When a (11-20)-oriented surface of KScS2 [R-3m, rhombohedral] (5.7 Å thin film) is calculated with DFT-r2SCAN, the computed VBM–CBM gap is 1.81 eV.
We ran DFT-HSE06 on a S-for-O substitution (SO) (site 3 of 4) in La3AlO6 [Cmc2_1, orthorhombic] (sublattice concentration 1/24) and found that its computed largest energy gap near the Fermi level is 5.365 eV and its computed occupied-unoccupied gap is 5.365 eV.